First-principles data

formula & symmetry & case & method & computed VBM–CBM gap [eV] & lab value \\
\hline
orthorhombic rubidium silver niobium sulfide Rb₂AgNbS₄ & Fddd & (010) facet, thickness t = 6.8 Å & hybrid DFT (HSE06) & 3.05 & - \\
Ga2TaNbO8 & P2 & - & B3PW91 & 5.18 & - \\
tetragonal Nb₅IrRh₄ intermetallic & P4/mmm & (101) facet, thickness t = 5.6 Å & DFT-LDA & 0.00 & - \\
AgSn2Bi & Cmcm & (001) surface, 4.3 Å film & hybrid DFT (HSE06) & 0.00 & - \\
orthorhombic SnSeTe & Pnma & (001) facet, thickness t = 8.8 Å & PBEsol+D3 & 0.00 & - \\
rhombohedral ZrTi₂Ni₉ intermetallic & R-3m & (0001) facet, thickness t = 6.2 Å & HSE12s & 0.00 & - \\
SrPd2Sb2 & P4/nmm & (100) surface, 6.9 Å film & hybrid DFT (HSE06) & 0.00 & bulk SrPd2Sb2 (CaBe2Ge2 type, P4/nmm): band gap 0 eV (a metal, no gap) \\
LaCuGa & P-62m & (10-10) surface, 12.2 Å film & hybrid DFT (HSE06) & 0.00 & - \\
monoclinic ordered Hf₀.₂₅Ti₀.₇₅Br₂.₅I₀.₅ & Cm & - & rVV10 & 0.00 & - \\
orthorhombic strontium arsenide SrAs & Immm & (100) facet, thickness t = 11.4 Å & HISS & 0.56 & - \\
Ta3MoGa2C2 & P3m1 & - & r2SCAN+SOC & 0.00 & - \\
trigonal Fe₂Ni₇ intermetallic & P-31m & (0001) facet, thickness t = 6.0 Å & DFT (r2SCAN) & 0.00 & - \\
NiSn intermetallic & - & (11-20) film, thickness ≈ 14 Å, Sb substituted for the outermost Sn & DFT (r2SCAN) & 0.00 & - \\
orthorhombic HfSbTe & Immm & (100) facet, thickness t = 9.6 Å & AM05 & 0.00 & - \\
orthorhombic AgCu₆ intermetallic & Immm & - & LDA (VWN) & 0.00 & - \\
Na2TaNbO6 & R3 & - & evGW0@r2SCAN & 4.62 & - \\